Calculated properties

bare α-quartz SiO2(0001) reconstructed into surface Si–O–Si bridges, etch step (*O)SiF3 + HF(g) → *OH + SiF4(g) (HF breaking the last Si-O back bond; once the site has reacted with 3 HF), lateral cell size: 1.44 nm²; r²SCAN+rVV10 (remark: not checked against measurements); reactant adsorption energy (negative if bound) -0.31 eV; ΣE(isolated products) − ΣE(isolated reactants) -0.21 eV; net energy change from separated reactants to separated products at the best site located -0.28 eV; reaction energy before product desorption (relative to isolated reactants) -0.53 eV; E_des of the gaseous product 0.32 eV